Calculated properties

Within r²SCAN+D4, h-BN is found to have a magnetic moment per atom of 0.0 μB per atom. Within HSEsol, Ag8BiRh7S16 (Cm) is found to have a magnetic moment per atom of 0.0 μB per atom. K2CrO3 (Cmc21) was studied in r2SCAN (remark: the magnetic order is undecided), where its magnetic moment per atom equals 0.3 μB per atom. Within r²SCAN+rVV10, Y3BiTe2 (P-3m1) is found to have a magnetic moment per atom of 0.0 μB per atom.